Computed values

Within DFT (PBEsol), BiSn₂Ga (I-42d) is found to have an elastic constant C33 of 59.10 GPa, an elastic constant C44 of 22.95 GPa, a Poisson's ratio (Hill average) of 0.307, a longitudinal speed of sound in a polycrystal of 3.192 km/s, a transverse speed of sound in a polycrystal of 1.685 km/s and an elastic Debye temperature of 174.1 K.
The (010) surface of Fe6PdNi5 (Cmmm) (10.6 Å film) was studied in DFT (PBEsol), where its surface energy equals 2.8 J/m2.
Within DFT (r2SCAN), the (11-20) surface of Sc2TeSe (P-6m2) (7.7 Å film) is found to have a surface energy of 0.8 J/m2.
Pb substituting for As (4-fold site) in Ca2Cu4GeAs3 (C222) (1 in 9) was studied in DFT (LDA), where its density of states within about 0.4 eV of the Fermi level equals 0.274 states/eV per atom.